Computed values

formula  space group  system  theory  remark  result
NiSrGe2  Cmcm, orthorhombic  r2SCAN structure, axes c < a < b  LAK + Boltzmann transport with a constant relaxation time  the same calculation in r2SCAN missed its lab check on Hall coefficients for a constant mean free path; a component's sign depends on the scattering that is assumed; so anisotropic that a polycrystal's value can lie far from the mean  ordinary Hall coefficient for B ∥ a and ωcτ ≪ 1 at 295 K (RH < 0 for electrons) 3.12 ×10⁻¹⁰ m³/C; ordinary low-field Hall coefficient RH for B ∥ b at 295 K (negative for electrons) 0.757 ×10⁻¹⁰ m³/C; low-field ordinary Hall coefficient RH at 295 K for B ∥ c -0.109 ×10⁻¹⁰ m³/C; direction-averaged ordinary low-field Hall coefficient RH at 295 K (negative for electrons) 1.26 ×10⁻¹⁰ m³/C
clean (001)-oriented C54 TiSi2 surface  -  surface Si atom (bonded to 4 Ti, and to Ge of the adsorbate; 0.1 Å above the adsorbate-free surface's top heavy atom) beside reacted GeH4 (split into GeH3 (on Si and Ti) and H (on Si and Ti)), coverage 0.64 per nm²  r2SCAN on r2SCAN+rVV10 geometries  the thin slab distorts; the surface is metastable, as it has a lower form; other products may be lower  atoms-in-molecules (AIM) charge on Si in the ground state -0.37 e; Bader charge of Si with the core hole (hole charge included) -0.93 e
Cl⁻ formation from gaseous SeCl2 by electron-induced ion-pair dissociation, leaving SeCl⁺  -  -  ωB97M-V//ωB97X-D3(BJ)  not checked against measurements  0 K thermochemical limit for the reaction 8.20 eV
supported Al_6 cluster on bare InP(110)  -  unreacted with the surface  r2SCAN+rVV10  this method missed its lab check; may include a change of the surface itself; rests on an intact structure that is metastable against reacting with the surface; the flat form isn't level  energy of the heaped or upright form less the flat-lying form 0.36 eV
Al substituting for Cu at the asymmetric 37° grain boundary (-4 -3 5)/(-1 0 1) in θ-CuAl2  -  lowest arrangement found, 6.94 antisite atoms per nm²  PBEsol + Landauer transport  the same calculation in r2SCAN missed its lab check on pure metals' clean boundaries; a lower structure may exist; may not be converged  AR 0.597 fΩ m²; mean reflection coefficient for electrons 37.6 %; Landauer G/A 0.6303 ×10¹⁵ S/m²
amorphous multicomponent oxide with In, Ga and Zn cations in a mole ratio of 5:1:3  -  In atom (bonded to 6 O; 2.52 Å from the defect) at interstitial H (charge -1; as a hydroxyl; nearest metals In at 2.5 Å, In at 2.6 Å, In at 2.6 Å, In at 2.7 Å and Zn at 3.4 Å)  HSE06 on r2SCAN geometries  such values missed their lab check, which had only other elements; a learned potential made the glass; it may ionize in a larger cell; metals trap two of the electrons, and in HSE06 such forms are almost never as stable as charge +1; includes a lasting rearrangement of the glass  nuclear quadrupole interaction constant C_Q(¹¹⁵In) 104 MHz
gas-phase reaction W(vtms)(CO)5 → W(CO)5 + SiMe3(vinyl)  -  vtms: vinyltrimethylsilane  ωB97M-V//PBE0-D3(BJ)  this method missed its lab check  bond dissociation energy at 298 K (as an enthalpy) 149.7 kJ mol⁻¹; free energy change ΔG for the reaction at 298 K, 1 bar 93 kJ mol⁻¹; free energy change ΔG for the reaction at 500 K, 1 bar 53 kJ mol⁻¹; free energy change ΔG for the reaction at 700 K, 1 bar 13 kJ mol⁻¹
gaseous SnI  -  name: tin monoiodide  PBE0-D3(BJ)//ωB97X-D3(BJ)  not checked against measurements  vertical ionization energy 7.02 eV; adiabatic ionisation energy 7.02 eV; electron affinity E(optimized neutral) − E(optimized anion) 1.52 eV
[Ti(OH)4(H2O)2](aq) + H2PO2⁻(aq) + H⁺(aq) ⇌ [Ti(H2PO2)(OH)3(H2O)2](aq) + H2O  -  ligand, in any protonation state: hypophosphite  ωB97M-V/C-PCM//B3LYP-D4 with no outer waters and a literature proton hydration energy  not checked against measurements, and ωB97M-V/SMD's mean absolute error on binding constants is 8.1 log units  decimal logarithm of the equilibrium constant K at 25 °C 12.5
K–Re pair (neutral atoms, isolated)  -  lowest electronic state found, positive if the Re end is positive  scalar-relativistic r2SCAN  -  dipole moment at a separation of 2.2 Å -6.14 D; dipole moment at a separation of 2.4 Å -6.49 D; dipole moment at a separation of 2.6 Å -6.81 D; dipole moment at a separation of 2.8 Å -7.16 D
gas-phase reaction BH2OCH(CH2N(CH3)2)(CH3) → CH3CHCHN(CH3)CH3 + BH2OH  -  -  RPBE//PBE0-D3(BJ)  not checked against measurements  reaction enthalpy at 298 K 20.6 kJ mol⁻¹
α-cristobalite SiO2(101) with 4.9 single silanols per nm²  -  band of the bend of OH bonded to Si (one mode per cell) at the reacting site before the step Hf-O-H* + SiCl4 → Hf-O-SiCl3* + HCl (earlier: HfCl4 binds at O-H and loses Cl as HCl, then H2O replaces the grafted group's Cl with OH, releasing HCl (three times)), 1.6 nm² cell  PBEsol  not checked against measurements; rough, from few k-points  in-plane infrared intensity Ix + Iy per cell 41 km/mol
the gas-phase dissociation C2F5I → CF2I + CF3  -  parent molecule: pentafluoroiodoethane  CCSD(T)//ωB97X-D3(BJ)  not checked against measurements  bond cleavage energy at 0 K 3.91 eV
clean Co(0001)  -  reaction Mo(MeCp)(CO)2(NO) → O* + C8H7MoNO2* (Mo(MeCp)(CO)2(NO) = dicarbonyl(methylcyclopentadienyl)(nitrosyl)molybdenum), 0.84 nm² cell  r2SCAN+rVV10  this method missed its lab check on barriers; other bonds change too  barrier height measured from the adsorbed state 0.60 eV; saddle-point energy relative to the isolated reactants -2.65 eV
gaseous Mg(NMe2)2⁻  -  doublet, anion of: bis(dimethylamido)magnesium  ωB97X-D3(BJ)  -  zero-point vibrational energy 4.368 eV
CH3 adsorbed on the Ir(211) surface  -  -  optB88-vdW//rev-vdW-DF2  the same calculation in rev-vdW-DF2 missed its lab check on binding energies  harmonic Gibbs free energy of adsorption at 10 Pa and 200 °C -1.38 eV; harmonic Gibbs free energy of adsorption at 10 Pa and 300 °C -1.14 eV; harmonic Gibbs free energy of adsorption at 10 Pa and 400 °C -0.90 eV
zinc-blende Si0.5Ge0.5  -  C substituting for Si adjacent to a missing Si atom, an ordered alloy, net spin 0 μB at charge 0 and 1 μB at charge -1  HSE06  the same atoms are lower as another defect; the spin is unsure; the carrier changes its orbital on the way; such barriers missed their lab check, and real ones can be far lower  Marcus electron-capture barrier, q = 0 0.34 eV
N on O's site in amorphous In-Ga oxide (In:Ga = 1:2)  -  mean over 3 sites with 3 Ga around the replaced O  HSE06  a learned potential made the glass; not checked against measurements, and a related check on crystals missed  (+1/-1) defect level above the top of the valence band 1.92 eV
gas-phase dissociative ionization e⁻ + Ru(acac)3 → Ru(acac)2⁺ + acac + 2 e⁻  -  acac: acetylacetonato  r2SCAN-D4//ωB97X-D3(BJ)  not checked against measurements; an electronic state is unsure  0 K thermochemical limit for the reaction 9.52 eV
second transition state in the aqueous cleavage of the Si-C bond of Si(OSiH3)2(OH)-CH3 (a cluster model of a low-k organosilicate) by HF  -  3 further explicit waters, etchant at 1 mol/L, associative path; at this point: Si-C breaks and H transfer  B3LYP-D4/C-PCM  -  silicon–carbon separation along the bond to the leaving group 2.060 Å; imaginary frequency magnitude 1239 cm-1
monoclinic HfO2(-111) hydroxylated to 2.3 bridged and 2.3 terminal OH groups/nm²  -  S atom (bonded to 3 O and C) of intact adsorbed MeSO3H, coverage 0.76 per nm²  r2SCAN ΔSCF on r2SCAN+rVV10 geometries  not checked against measurements; at best metastable, as a reacted form is lower  S 2p3/2 core-electron binding energy shift (ΔCEBE) from S attached to 3 O and one C in gaseous MsOH 0.26 eV; initial-state part of the S 2p3/2 shift (relative to S bonded to 3 O and C in gaseous MeSO3H) 1.71 eV; final-state (screening) part of the S 2p3/2 shift (relative to S bonded to 3 O and C in gaseous MeSO3H) -1.45 eV
gaseous isopropoxodimethylgallium (GaMe2(OiPr))  -  C atom (bonded to 3 H and Ga; one of 2 alike), isolated molecule  r2SCAN ΔSCF on r2SCAN+rVV10 geometries  its lab check passed, but lacked some of these elements  C 1s binding energy (referenced to the vacuum level, calibrated to one measured line) 289.82 eV; C 1s binding energy shift relative to C bonded to 4 H in gas-phase CH4 -1.02 eV; C 1s XPS shift due to initial-state effects, relative to C with 4 bonded H neighbors in CH4 vapor 0.08 eV; screening contribution to the C 1s binding energy shift with respect to C bound to 4 H atoms in gaseous CH4 -1.10 eV
clean Cu(111)  -  reaction [C6H5S]* + Hf(NMe2)4 → NMe2* + [C6H5S]Hf(NMe2)3 (Hf(NMe2)4 = tetrakis(dimethylamido)hafnium) at a full inhibitor layer of benzenethiol (bound by PhSH → C6H5S* + ½ H2; 5.4 per nm²), less one molecule per cell,, 1.48 nm² cell  optB88-vdW//r2SCAN+rVV10  not checked against measurements  E(adsorbed products) − E(separated reactants) 0.43 eV; reaction energy from the separated reactants to the separated products 1.22 eV
reduced-density amorphous InGaZnO4 (ρ = 5.24 g cm⁻³)  -  O atom (bonded to 3 In; 3.99 Å from the defect) at interstitial H (charge +1; as a hydroxyl; nearest metals In at 2.8 Å, Zn at 2.9 Å, In at 3.0 Å, Zn at 3.0 Å and In at 3.1 Å)  HSE06 on r2SCAN geometries  such values missed their lab check; a learned potential made the glass; includes a lasting rearrangement of the glass  C_Q(¹⁷O) 4.43 MHz